Task: estimate the r2SCAN meta-GGA result for AgPt$_{2}$Sn in #225.
Answer: N(E$_{F}$) 0.37 per eV per atom

Q: What does r2SCAN meta-GGA give for VW2Mn5B2 in P4/mbm?
A: The local magnetic moment on V is -0.77 μ_B, the local magnetic moment on W is -0.23 μ_B and the local magnetic moment on B is -0.07 μ_B.

Task: estimate the r2SCAN meta-GGA result for BaInIrMg$_{2}$ in #123.
Answer: volume-normalized absorption cross section of a small nanosphere in water (400–700 nm) 12 μm²/μm³ and volume-normalized absorption cross section of a small nanosphere in water (700–1350 nm) 6.3 μm²/μm³

Q: What does r2SCAN meta-GGA give for A15 SnZr$_{3}$ in #223?
A: The compression modulus is 106 GPa.

Q: What does HSE06 hybrid DFT give for Au$_{6}$Ca$_{2}$Pd in #164?
A: The calculated bandgap is 0.00 eV.

Q: What does r²SCAN+rVV10 give for MgRb$_{6}$S$_{4}$ in #186?
A: The electron DOS effective mass is 0.45 m_e, the conduction band effective density of states N$_{c}$ at 300 K is 7.6e+18 per cm³, the energy distance from the lowest conduction band to the next is 1.13 eV, the m$_{h}$* is 2.4 m_e, the hole DOS mass m$_{dh}$ is 2.2 m_e and the N$_{V}$ (300 K) is 8e+19 per cm³.

Q: What does r2SCAN meta-GGA give for C3 Hg1 K1 N3 O3 in Pnma?
A: The avg. Bader vol. (K) is 19.7 Å^3, the avg. Bader vol. (Hg) is 20.7 Å^3, the avg. Bader vol. (C) is 6.6 Å^3, the avg. Bader vol. (O) is 20.2 Å^3 and the avg. Bader vol. (N) is 18.3 Å^3.

Q: What does HSE06 hybrid DFT give for K$_{2}$NdPmS$_{4}$ in #10 (remark: 4f levels left out)?
A: The calculated direct band gap is 3.12 eV.

Task: estimate the r2SCAN meta-GGA result for AgCuS2 in Pmmm.
Answer: unscreened plasma energy of the conduction electrons 4.39 eV, minimum unscreened plasma energy over polarizations 3.13 eV, energy of the lowest plasmon mode 3.29 eV, extent of the optically clear region above the plasmon energy 0.00 eV, absorptance averaged over the solar spectrum in the opaque limit 54 % and visible light transmission (VLT) through a 10 nm film 56 %

Task: estimate the r2SCAN meta-GGA result for AlIn$_{2}$Y$_{6}$ in #189.
Answer: avg. Bader vol. (Y) 21.6 Å^3, avg. Bader vol. (In) 44.8 Å^3 and avg. Bader vol. (Al) 41.2 Å^3

Q: What does r2SCAN meta-GGA give for N$_{3}$ReYb in #15?
A: The cell volume per atom is 14.8 Å³/atom.

Task: estimate the r2SCAN meta-GGA result for GeInPt$_{6}$ in #123.
Answer: electron occupation of the 4s subshell per germanium atom 1.6, E$_{F}$-referenced center of mass of the occupied Ge 4s partial DOS -8.84 eV, electron occupation of the 4p subshell per germanium atom 2.5 and E$_{F}$-referenced center of mass of the occupied Ge 4p partial DOS -5.43 eV

Q: What does r2SCAN meta-GGA give for Sr2RhRuO8 in P1?
A: The effective hole mass along a direction 5 degrees from the crystallographic b axis is 11 m_e.

Task: estimate the r²SCAN+rVV10 result for Br$_{8}$Pb$_{2}$TlY in #10.
Answer: Y–Br nearest-neighbor distance 2.79 Å, Pb–Br nearest-neighbor distance 2.94 Å and Tl–Br nearest-neighbor distance 3.19 Å

Q: What does r2SCAN meta-GGA give for Ag$_{3}$Al$_{4}$SiSr$_{2}$ in #115?
A: The colour parameter L* is 80, the CIELAB a* (+ red, − green) is 0.00, the b* is 5 and the metric chroma C*$_{ab}$ is 5.

Task: estimate the r2SCAN meta-GGA result for AgBa$_{2}$Pt in #11.
Answer: ε″ (interband, 0.5 eV) 18, ε″ (interband, 0.75 eV) 10, ε″ (interband, 1 eV) 11, ε″ (interband, 1.25 eV) 12, ε″ (interband, 1.5 eV) 15 and ε″ (interband, 2 eV) 11